{"formula": "aluminum monotelluride", "sg": "I4/mcm, tetragonal", "xc": "HSE06 hybrid DFT", "calculated VBM–CBM gap [eV]": 0.00}
{"formula": "ZnBa2Te2F2", "sg": "P-4m2, tetragonal", "case": "[001], [100] shear strain component = +1.12%", "xc": "r2SCAN meta-GGA", "lowest optical-branch frequency at the BZ center (negative for an imaginary mode) [cm-1]": 62.87, "mean high-frequency relative permittivity": 5.199, "directionally averaged long-wavelength refractive index": 2.280}